DFT results

With hybrid DFT (HSE06), we obtain for H interstitial near the amorphous Al$_2$O$_3$/amorphous SiO$_2$ interface (distance to interface 1 = 3.6 Å, in a-SiO$_2$, CN(O) = 1 at q = +1, CN(Si) = 1 at q = -1) (remark: one site in one model; a metastable level; its depth differs with its charge; this method missed its lab check; includes rebonding) a ΔQ between the relaxed geometries of charge states +1 and 0 of 3.7 amu^½ Å.

With HSE06 ΔSCF on r2SCAN+rVV10 geometries, we obtain for an S atom (bonded to H and C, and to Zr of the surface; donating an H bond to O) of intact adsorbed MeSH on clean m-ZrO$_2$($\bar{1}$11) (surface coverage 0.75 nm⁻²) (remark: its lab check passed, but had no case like this; at best metastable, as a reacted form is lower) an E$_B$(S 2p3/2) (adsorbate-free surface E$_{vac}$ = 0, calibrated to one experimental line) of 168.62 eV.

Calculations on an O vacancy near the interface of nitrided SiO2 on 4H-SiC(11-20) (a-SiO$_2$ side, 0.6 Å from interface 1, site with 2 Si nearest neighbors) with DFT (r2SCAN) (remark: one site in one model; shallow levels aren't counted) yield a charge state of lowest formation energy for E$_F$ from E$_v$ to E$_c$ of 4H-SiC of 0.00 e.

With HSE06-D3(BJ)//r2SCAN+rVV10, we obtain for the reaction Zr(tfac)3* + F* + Htfac(g) → Zr(tfac)4* + HF(g) (tfac = trifluoroacetylacetonate) at the added Zr atom (originally bonded to 6 F) on β-ZrF$_4$(100) bearing one additional ZrF$_4$ unit (1.54 nm² slab cell) (remark: not checked against measurements; a state may be metastable; crowded by its periodic images) a ligand-uptake reaction energy of 0.88 eV.

With DFT (r2SCAN), we obtain for indium arsenide (InAs) (F$\bar{4}$3m) (uniaxial strain ⊥ (110), zero transverse strain) a length of the most stretched In–As bond at 15% tensile strain of 2.874 Å, a length of the most stretched In–As bond at 18% tensile strain of 2.927 Å, a length of the most stretched In–As bond at 21% tensile strain of 2.983 Å, a length of the most stretched In–As bond at 24% tensile strain of 3.047 Å, a length of the most stretched In–As bond at 27% tensile strain of 3.110 Å and a length of the most stretched In–As bond at 30% tensile strain of 3.173 Å.

With DFT (r2SCAN), we obtain for Fe diffusion via vacancies in tantalum nitride (TaN) (P$\bar{6}$m2) (on the N sublattice, in a pair with one N vacancy) a Q$_B$(Fe, TS) from Bader charge analysis of -1.15 e, a μ(Fe) at the transition state of 0.42 Bohr magnetons, a defect relaxation volume in the saddle-point configuration of 12.1 Å^3, a d$_{min}$(Fe-N) at the TS of 2.14 Å and a d$_{min}$(Fe-Ta) at the TS of 2.21 Å.

Calculations on Si on As's site next to Si on Ga's site in zinc-blende GaAs (F-43m) (in its lowest form at each charge) with DD-r2SCAN yield a lowest principal elastic dipole moment at charge 0 (positive sign: defect expands the lattice) of -2.4 eV, an intermediate eigenvalue of the elastic dipole tensor in charge state 0 (positive for lattice expansion) of -2.1 eV and a largest eigenvalue of the defect force-dipole tensor at charge 0 (positive when the defect expands the lattice) of -2.1 eV.

Calculations on Cd at the N position in molybdenum nitride (MoN) (Pnma) with PBEsol on r2SCAN geometries (remark: not checked against measurements; the perfect host can distort, which makes this less sure) yield a Cd impurity formation energy, referenced to bulk Cd and N$_2$ of 8.56 eV.

With RPBE ΔSCF on r2SCAN+rVV10 geometries, we obtain for a C atom (in C8H21N2Si; bonded to 2 H, N and C; C-N 1.46 Å, C-C 1.52 Å; one of 2 alike) of reacted SiH2(NEt2)2 (split into C8H21N2Si (on W) and H (on W)) on adsorbate-free W (110) facet (surface coverage 0.67 nm⁻²) (remark: its lab check passed, but had no case like this; other products may be lower; the hole is probably overscreened in this small cell; a charge-transfer final state, so the main line may lie higher) a binding energy of the C 1s photoemission line (zero at the Fermi level, calibrated using one measured line) of 286.01 eV.

With rev-vdW-DF2, we obtain for a bilayer of ZrSSe (Se-Zr-S from the bottom) on ZrSSe (S-Zr-Se from the bottom) in AbC AcB stacking (stacking order: bottom → top, anions: uppercase) (remark: not checked against measurements) an electrostatic potential step Δφ across the slab (vacuum above minus below) of 93.9 mV, a rigid-layer shear (C) mode frequency of 15.9 cm^-1, a wavenumber of the rigid-layer breathing mode of 35.5 cm^-1 and an avg. ESP at upper-layer atoms minus avg. ESP at lower-layer atoms of 79.7 mV.

With transition-state theory on HSE06-D3(BJ)//r2SCAN+rVV10, we obtain for the etch step (*O)SiF3 + H2O(g) → *OH + SiF3(OH)(g) (H2O breaking the last Si-O back bond; once the site has reacted with 2 HF) on amorphous SiO2 with 4.1 F per nm² (at the Si that starts bonded to F at 1.56, F at 1.57, F at 1.57 and O at 1.60 Å, whose 1.60 Å bond breaks, 1.45 nm² cell) (remark: r2SCAN+rVV10 missed its lab check on barriers; one patch of a glass that a learned potential made; one site of one small amorphous model; the surface is metastable, as it has a lower form) a log10 of the forward rate per vacant site (s⁻¹) from the gas at a reactant partial pressure of 1 Torr and 25 °C of -9.5, a log10 of the forward rate per vacant site (s⁻¹) from the gas at a reactant partial pressure of 1 Torr and 250 °C of -4.7, a log10 of the forward rate per vacant site (s⁻¹) from the gas at a reactant partial pressure of 1 Torr and 600 °C of -2.1, a common logarithm of the rate coefficient in s⁻¹ for crossing the barrier from the adsorbed state at 25 °C of -7.7, a common logarithm of the rate coefficient in s⁻¹ for crossing the barrier from the adsorbed state at 250 °C of 0.5 and a common logarithm of the rate coefficient in s⁻¹ for crossing the barrier from the adsorbed state at 600 °C of 4.9.

With optB88-vdW//rev-vdW-DF2, we obtain for CH$_3$NC(CH$_3$)N adsorbed on the NiSi (010) facet terminated by nickel and silicon (b axis shortest, c axis longest) (remark: the same calculation in rev-vdW-DF2 missed its lab check) a ΔE$_f$ (vs. CH$_4$(g), NH$_3$(g), H$_2$(g)) of 1.80 eV.

With RPBE on rescaled r2SCAN geometries, we obtain for a free-standing 0.62 nm diameter [0001] nanowire of Pt2Al3 (P-3m1) (10 atoms per repeat, as Al6Pt4, 300 K, current along the wire) (remark: not checked against measurements; gapped, so only thermal carriers conduct and the value is very unsure) a ballistic conductance of 0.0799 G₀, a Sharvin conductance per unit area of 0.0197 ×10¹⁵ S/m², a ballistic conductance per unit area normalised by its bulk value of 0.0609 and a ratio of electrical conductivity to that of the bulk for a common constant relaxation time of 0.0310.

Calculations on the reaction HCl(g) → HCl(surface, split or whole) on initially bare (111)-oriented Cu$_2$O after a surface uptake of 4.8 × 10¹⁴ HCl/cm² (1.24 nm² slab cell) with (RPA+rSE)@PBEsol//r2SCAN+rVV10 (remark: not checked against measurements; a rebuilt layer, which a real surface needn't reach) yield a mean energy change of the reaction on going from zero to this coverage of -1.88 eV.

With DD-PBE0 on HSE06 geometries, we obtain for Ti at the Si position complexed with an interstitial N atom in 4H-CSi (4H polytype, charge +2, spin 1/2, on the quasi-cubic site of Si, about Cs symmetry, nucleus: Si with 1 N at 1.83 Å and 3 C at 1.83 to 1.88 Å, 1.83 Å from the atom with the most spin) a Voronoi spin population of the atom of 0.001 electrons.

With DFT (r2SCAN), we obtain for the recoil ejection of H from the surface of hydroxylated MgO(111), with 13.1 bridging OH per nm² (H knocked outward at 0° to the surface normal, no atom higher, 1 H-O bond to the substrate, 0.91 nm² supercell at 0 K) (remark: not checked against measurements) an unrelaxed removal energy of neutral H (all atoms fixed) of 5.34 eV.

Calculations on CoCp2 adsorbed on Co/Si-terminated CoSi(100) precovered with 10.2 H per nm² (1.56 nm² cell) with optB88-vdW//rev-vdW-DF2 (remark: the same calculation in rev-vdW-DF2 missed its lab check on clean surfaces; includes a transfer of charge that depends on the cell, and is probably overstated) yield an adsorption energy E$_{ads}$ (negative = bound) of -1.32 eV.

With DFT (r2SCAN), we obtain for TaAl$_3$ intermetallic (I4/mmm) (D0_22, constant P = 4 GPa, tension ∥ [100], other stress components relaxed, stress and strain relative to the hydrostatically compressed cell) (remark: past the first instability in r2SCAN) a relative change in volume ΔV/V$_0$ under 13.8% tensile strain of 7.3 %, a relative change in volume ΔV/V$_0$ under 14.6% tensile strain of 7.7 %, a relative change in volume ΔV/V$_0$ under 15% tensile strain of 7.7 %, a relative change in volume ΔV/V$_0$ under 15.6% tensile strain of 7.7 %, a relative change in volume ΔV/V$_0$ under 16.2% tensile strain of 6.9 % and a relative change in volume ΔV/V$_0$ under 17.5% tensile strain of 1.4 %.

With PBE0-D3(BJ)/SMD//B3LYP-D4 with no outer waters, we obtain for the displacement of 4 H$_2$O from [Ni(H$_2$O)$_6$]²⁺(aq) by C$_6$H$_{18}$N$_4$(aq) to form [Ni(C$_6$H$_{18}$N$_4$)(H$_2$O)$_2$]²⁺(aq) (ligand, in any protonation state: triethylenetetramine) (remark: the same calculation in ωB97M-V/SMD missed its lab check; the method's mean absolute error on like measurements is 10.0 log units) a log K for binding at 25 °C of 29.6.

With r2SCAN+rVV10, we obtain for the band of the bend of CH bonded to two C and two Mo (mixed with the bend of CH bonded to two C and Mo; C-C stretch of CH bonded to two C and Mo; the 4th highest in wavenumber of 7 such; 2 modes per cell) at the reacting site before the step C5H5* + H* → CpH (earlier: CpH dissociates at a bond to H) on bare (110)-oriented Mo (1.1 nm² per periodic cell) (remark: such values missed their lab check in r2SCAN+rVV10) a harmonic frequency ω of the band's lowest-frequency mode of 1029 cm^-1 and a ν̃_harm of the band's highest-wavenumber component of 1053 cm^-1.

Calculations on the first transition state in the aqueous oxidation of the Si-H bond of Si(OSiH3)2(SiH3)-H (a cluster model of silicon's native oxide) by H2O2 with NH3 (3 further explicit waters, etchant at 1 mol/L, its parts already together, multistep oxidation; at this point: Si-O forms and H transfer) with ωB97M-V/SMD//B3LYP-D4 yield a Wiberg bond index of the Si–H bond to the leaving group of 0.88, an IAO atomic charge at the Si centre of 1.22 e, an IAO-derived partial atomic charge on the H being displaced of -0.18 e and a Si-O WBO (bond being formed) of 0.10.

Calculations on Ta on Hf's site next to interstitial H in HfZrO4 (Pc) (net spin 1 μB at charge -1 and 0 μB at charge -2, in a metastable form at charge -2) with HISS (remark: this method missed its lab check) yield a (−/2−) thermodynamic transition level above the valence band edge of 6.01 eV and a (−/2−) thermodynamic transition level below the conduction band edge of 0.49 eV.

Calculations on ZnTe (F-43m) with Cl replacing 1.56% of the Te atoms (2.8×10²⁰ cm⁻³) (periodically arranged neutral impurities, cell dimensions from r2SCAN+rVV10 for the undoped crystal, no spin-orbit interaction) with LAK on r2SCAN geometries (remark: not checked against measurements; the sampled k-points may miss some valleys) yield a Fermi level relative to the conduction band minimum of the undoped host at the same electron concentration with a jellium background of 0.395 eV.

Calculations on the band of the bend of OH bonded to two Hf (the higher in wavenumber of 2 such; 3 modes per cell) at the reacting site before the step O-H* + TaCl5 → O-TaCl4* + HCl on hydroxylated m-HfO$_2$($\bar{1}$11) with 2.3 terminal and 2.3 bridging OH groups per nm² (1.3 nm² per periodic cell) with rev-vdW-DF2 (remark: not checked against measurements) yield an infrared intensity per cell for polarization perpendicular to the surface of 2.8 km/mol.

Calculations on H$_2$(ads) → 2 H(ads) on Rh(111) covered with 7.9 NH nm⁻² (slab cell with a surface area of 1.01 nm²) with rev-vdW-DF2 (remark: the layer rearranges into a higher form than its reference, and a lower one may exist) yield a length of the breaking H-H bond at the TS of 0.96 Å, a magnitude of the imaginary frequency at the transition state in the rigid-slab approximation of 137 cm^-1, a net Bader charge of the adsorbate at the transition state of -0.04 e and a zero-point energy correction to the forward activation energy of -0.01 eV.

Calculations on the reaction Pt(CH2CHCH2)* + O* → Pt* + CH2CH(CH2)O* on Pt(111) with harmonic transition-state theory on rev-vdW-DF2 (remark: this method missed its lab check on barriers; the saddle has no imaginary mode on a rigid slab; the saddle is only one stage's, and another may be higher; the barrier may be too low, as DFT didn't follow the whole path; DFT didn't follow the whole path) yield a log10(k$_f$/s⁻¹) at 200 °C, per site at unit coverages of -10.9, a log10(k$_f$/s⁻¹) at 300 °C, per site at unit coverages of -6.9, a log10(k$_f$/s⁻¹) at 400 °C, per site at unit coverages of -4.1 and a log₁₀(k_−1/s⁻¹), reverse step, per site with θ = 1 for each reacting adsorbate, T = 300 °C of -0.7.

Calculations on the reaction O-H* + PCl3 → O-PCl2* + HCl (first ligand exchange) on hydroxylated α-Al$_2$O$_3$ (0001) with a bridging OH density of 15.3 nm⁻² (A$_{cell}$ = 1.37 nm²) with transition-state theory on HSE06-D3(BJ)//r2SCAN+rVV10 (remark: r2SCAN+rVV10 missed its lab check on barriers) yield a log10 of the gas-surface reaction rate per available site (s⁻¹) at a reactant partial pressure of 1 Torr and 100 °C of -0.7, a log10 of the gas-surface reaction rate per available site (s⁻¹) at a reactant partial pressure of 1 Torr and 200 °C of -0.2, a log10 of the gas-surface reaction rate per available site (s⁻¹) at a reactant partial pressure of 1 Torr and 300 °C of 0.1, a log10 of the gas-surface reaction rate per available site (s⁻¹) at a reactant partial pressure of 1 Torr and 400 °C of 0.4, a common logarithm of the rate coefficient in s⁻¹ for reaction from the adsorbed state at T = 100 °C of 2.2 and a common logarithm of the rate coefficient in s⁻¹ for reaction from the adsorbed state at T = 200 °C of 4.5.

With DFT (r2SCAN), we obtain for an In atom (bonded to 6 O; to 5 O without the defect; 3.42 Å from the defect) at an O vacancy holding two H (charge +2; as one H on metal and a hydroxyl; the missing O was bonded to 3 In; nearest metals In at 2.2 Å, In at 2.3 Å, In at 2.4 Å, In at 3.2 Å and In at 3.2 Å) in amorphous form of In$_2$O$_3$ (remark: not checked against measurements; a learned potential made the glass; without the cell's charged background, about 0.2 eV higher per unit of positive charge; with the core hole its sign may differ) an initial-state contribution to the In 1s binding energy shift from the average over In atoms in the defect-free film of -0.25 eV and a defect-induced initial-state shift in the In 1s binding energy of the same atom of 0.00 eV.

With hybrid DFT (HSE06), we obtain for Ca on Al's site next to Li on Al's site in wurtzite AlN (P63mc) (charge -2, spin 1/2, about Cs symmetry, nucleus: N with 3 Al at 1.82 to 1.83 Å and 1 Li at 1.98 Å, 3.07 Å from the atom with the most spin, mean of 2 alike) an isotropic hyperfine parameter A$_{iso}$ of ¹⁴N of 2.44 MHz, an axial part b of the ¹⁴N hyperfine interaction (A∥ = a$_{iso}$ + 2b) of 1.41 MHz, a quadrupolar coupling constant C$_Q$ for nitrogen-14 of -0.60 MHz, an EFG asymmetry parameter η of 0.41, a Voronoi spin population of the atom of 0.024 electrons and a PAW-sphere s spin population of the atom of 0.001 electrons.

Calculations on a shorted capacitor of wurtzite Al0.86Sc0.14N (0001) between W-ended WN(0001) electrodes (8 cation planes thick, ordered alloy with zigzag chains of the rarer cation, NiAs-type WN strained to fit the film, abrupt single-domain model) with LDA on r2SCAN+rVV10 geometries (remark: not checked against measurements) yield an electric field in the film perpendicular to the interfaces (positive in the polarisation direction) of 4.0 MV/cm.

Calculations on C replacing O, plus added H, near the interface of an amorphous HfO$_2$ layer on amorphous InGaZnO$_4$ (6.1 Å from interface 1 on the amorphous InGaZnO$_4$ side) with DFT (r2SCAN) (remark: one site in one model; includes a wider rearrangement of the stack; an unsure charge correction; the passivant doesn't stay bonded at the defect; its depth differs with its charge; not checked against measurements) yield a binding energy of H relative to a free H atom (positive if bound), Fermi level at the VBM of amorphous InGaZnO$_4$ of 4.61 eV, an E$_b$(H) at E$_F$ = midgap of a-InGaZnO$_4$ (vs. free H atom, E$_b$ > 0 means bound) of 3.86 eV and an E$_b$(H) at E$_F$ = E$_C$ of a-InGaZnO$_4$ (vs. free H atom, E$_b$ > 0 means bound) of 3.10 eV.

With RPBE//rev-vdW-DF2, we obtain for CH$_3$NC(CH$_3$)NCH$_2$(ads) → CH$_3$NC(CH$_2$)NCH$_2$(ads) + H(ads) on Al/Cu-terminated η2-CuAl(001) in the b < c < a axis setting (remark: not checked against measurements) a ΔE$_r$ (each adsorbed species calculated separately) of 1.08 eV.